PET-OMAD-S (machine-learned potential) run on trigonal Ru3Ir (P3m1, #156), under biaxial strain of -3.6% in the (0001) plane, other dimensions fixed finished: energy relative to the unstrained cell = 98.14 meV/atom, mean in-plane stress, positive in tension = -36.22 GPa
EAM (force field) run on orthorhombic Co4Ni (Immm, #71), under biaxial strain of +1.6% in the (100) plane, other dimensions fixed finished: energy relative to the unstrained cell = 9.195 meV/atom, mean in-plane stress, positive in tension = 7.824 GPa
B1WC run on trigonal Ag3AlGa2S6 (P31c, #159), +2.4% uniaxial strain parallel to [11-20] finished: calculated band gap = 2.06 eV
SevenNet-l3i5 (machine-learned potential) run on cubic Ba2SrIrO6 (Fm-3m, #225) finished: energy of formation = -2.04 eV per atom